compound	space group	case	method	remark	result
Ba2N (11-20)	R-3m, rhombohedral	6.0 Å thick film	PET-OMAD-S (machine-learned potential)	-	surface energy per unit area 0.30 J m-2
tetragonal SnF2 (001)	-	10.3 Å thick film	HSE06	doubtful: the step to a band edge, which was taken from another method's bands, may not hold here	calculated smallest direct gap 3.974 eV